Calculated properties

RPBE on rescaled rev-vdW-DF2 geometries predicts that an interstitial C atom in the subsurface layers of the Ni/Si-terminated NiSi(111) slab (axes b < a < c, 1.3 C atoms/nm², most stable site 2.15 to 4.3 Å deep) (remark: the same calculation in rev-vdW-DF2 missed its lab check on pure metals) has a C absorption energy relative to CH4(g) − 2 H2(g) (negative if exothermic) of 3.67 eV and a relative energy vs. surface C of 1.45 eV.
r2SCAN with a full core hole gives an O atom (of a hydroxyl; neighbours Ga at 1.82 Å (which has 4 O), In at 2.13 Å (6 O); H at 1.010 Å; 1.01 Å from the defect) at interstitial H (charge +1; as a hydroxyl; nearest metals Ga at 2.3 Å, Ga at 2.3 Å, Zn at 2.4 Å, Zn at 2.5 Å and In at 2.6 Å) in amorphous multicomponent oxide with In, Ga and Zn cations in a mole ratio of 2:2:1 (broadening = 1 eV, energy calibrated to expt. ZnO peak) (remark: such values missed their lab check; a learned potential made the glass; includes a lasting rearrangement of the glass) a photon energy at which the O K-edge absorption cross section first reaches 0.25 Mb of 533.64 eV, a center of mass of the O K-edge XAS spectrum between 528 and 548 eV of 540.16 eV, an energy of the 1st of 3 peaks in the oxygen K-edge X-ray absorption spectrum of 535.5 eV, an absorption peak position E_peak at the O K edge (peak 2 of 3) of 540.4 eV and an O K-edge absorption peak energy (3rd of 3 peaks) of 545.7 eV.
r2SCAN+rVV10 predicts that anatase-phase TiO2 in which 2 Sc and 1 Mo replace Ti atoms in a cell of 8 formula units (most stable configuration found, fully relaxed cell) (remark: this method missed its lab check; these methods wrongly put other TiO2 phases below rutile) has a total-energy difference (this phase minus rutile) of 27.5 meV per formula unit.
r2SCAN+rVV10 gives the reaction RuCp2 → Ru(C5H5)* + C5H5* (RuCp2 = bis(cyclopentadienyl)ruthenium) on a-Ta2O5 (4.7 OH/nm²) (supercell area of 1.27 nm²) (remark: one patch of a glass that a learned potential made; the slab has a lower form) a d(Ru–O) of the new bond in the product of 2.17 Å and a d(C–Ta) of the new bond in the product of 2.42 Å.
transition-state theory on rev-vdW-DF2//r2SCAN+rVV10 gives the reaction NH2* + H* → NH* + H2(g) (elimination from an adsorbed fragment; the group's H leaves with the other site's H) at two neighbouring top atoms (Ga-NH2 and Ga-H) on GaN(0001) with H background coverage around the reaction site (0.75 ML H coverage, 1.05 nm² surface cell) (remark: not checked against measurements; the surface rearranged as it relaxed) a log10[k(700 °C)/s⁻¹] of 4.5, a log10[k(900 °C)/s⁻¹] of 6.1 and a log10[k(1100 °C)/s⁻¹] of 7.2.
r2SCAN+rVV10 predicts that the etch step (*O)Si(OH)3 + H2O(g) → *OH + Si(OH)4(g) (H2O breaking the last Si-O back bond, with a neighbouring group of the surface as the proton's relay; once the site has reacted with 2 H2O) on a-SiO2 (4.1 OH/nm²) (Si site, reactant r(Si-O) = 1.61, 1.61, 1.63, 1.65 Å, rupture of the 1.63 Å bond, A_cell = 1.45 nm²) (remark: one patch of a glass that a learned potential made; one site of one small amorphous model; the surface is metastable, as it has a lower form) has an E_HOMO − E_vac of the slab before reaction of -8.03 eV, an energy of the lowest unoccupied state of the initial slab, referenced to vacuum of -1.81 eV, an E_HOMO − E_vac of the slab (after the step, any gaseous product desorbed) of -8.42 eV and a vacuum-referenced energy of the slab's lowest unoccupied state after reaction and desorption of any volatile product of -2.21 eV.
RPBE on rescaled r2SCAN geometries predicts that a free-standing 1.18 nm diameter [111] nanowire of Mo in Im-3m (19 atoms per repeat) (remark: this method missed its lab check on elements' work functions) has a work function of 4.14 eV.
transition-state theory on rev-vdW-DF2//r2SCAN+rVV10 predicts that the reaction AsH3 → AsH2* + H* on buckled-dimer p(2×2) phase of the clean (100) face of germanium (10 Pa gas pressure, 1.28 nm² cell) (remark: this method missed its lab check on sticking probabilities; a lower path may exist) has an Arrhenius activation energy of the surface reaction starting from the adsorbed state at 250 °C of 0.34 eV, a log10(k/s⁻¹) from the adsorbed state at 250 °C of 9.0, a log10(k_rev/s⁻¹) at 250 °C of 3.2 and a log₁₀ of the forward reaction rate per surface site (s⁻¹) at 250 °C, back reaction ignored of 3.0.
a collision-limit estimate on ωB97M(2)//PBE0-D3(BJ) gives the gas-phase reaction Zn(OH)2 → Zn(OH) + OH (remark: not checked against measurements) a log10 of an upper bound on the high-pressure rate constant in s⁻¹ at 200 °C of -28.2, a log10 of an upper bound on the high-pressure rate constant in s⁻¹ at 300 °C of -20.3 and a log10 of an upper bound on the high-pressure rate constant in s⁻¹ at 400 °C of -14.7.
HSE06 (relaxed in HSE06) gives self-trapped holes (a peroxide at charge +2) in amorphous In-Ga-Zn oxide (In:Ga:Zn = 4:1:1) (on atoms within a few Å of an O site at the top of the valence band, originally bonded to Zn at 1.92 Å, Zn at 1.92 Å, In at 2.04 Å) (remark: a learned potential made the glass; not checked against measurements, and a related check on crystals missed; one site in one model; includes a lasting rearrangement of the glass) a (2+/+) thermodynamic transition level below the conduction band edge of 0.99 eV, a (+/0) thermodynamic transition level below the conduction band edge of 1.60 eV, a (2+/+) thermodynamic transition level above the valence band edge of 1.44 eV and a (+/0) thermodynamic transition level above the valence band edge of 0.83 eV.
HSE06 predicts that a single oxygen atom adsorbed on a suspended GaS monolayer (remark: the same atoms are lower as another defect; such sites, shapes and spins missed their lab check) has a total spin moment, charge state -2 of 0.0 Bohr magnetons, a nearest-neighbour O–S distance in charge state -2 of 1.60 Å, a vertical height of O above the outermost atomic layer of the monolayer, charge state -2 of 0.71 Å and an atomic charge of O by Bader partitioning, total charge -2 of -1.26 e.
HSE06+rVV10 on r2SCAN+rVV10 geometries gives one Rh atom on free-standing pristine monolayer InSe (remark: not checked against measurements; a trap on the path costs more to leave) a barrier to cross the sheet from its landing position of 0.38 eV.
rev-vdW-DF2 predicts that an ordered monolayer of the carboxylic acid C12H24O2 (R-COOH → RCOO* + ½ H2, R = undecyl) on bare Cu(111) surface (molecules packed at 5.21 per nm², 2 to a cell) (remark: this kind of calculation missed its lab check; such tilts were far too large) has a mean θ_tilt (tail axis to surface normal) of 26 degrees.
RPBE//rev-vdW-DF2 predicts that SiH3OC(CH3)(CHC(CH3)(O))* → SiH2OC(CH3)(CHC(CH3)(O))* + H* on Rh(111) (remark: the path may rise further; the barrier may be far too high, as the path may not begin at the reactant's lowest pose; it probably has a faster way to split; only an estimate, as no saddle converged; a reactant or product has no intact minimum; further bonds break past the saddle) has an E_TS − E(gas-phase reactant) of 0.32 eV.
r2SCAN-D4//PBE0-D3(BJ) gives the gas-phase reaction Ni(dmp)2 → Ni(dmp) + dmp (dmp: 3-dimethylaminopropyl) (remark: not checked against measurements) a bond strength as the dissociation enthalpy at T = 298 K of 312.8 kJ mol⁻¹.
r2SCAN+rVV10 predicts that the vanadium-on-platinum defect in a suspended monolayer of 1T-PtSe2 (remark: a lower bound, as the guest's own compounds aren't counted; not checked against measurements) has an E_f (q = 0, Pt-rich, μ_V = μ(bcc V)) of -0.69 eV and an E_f (q = 0, Se-rich, μ_V = μ(bcc V)) of -1.76 eV.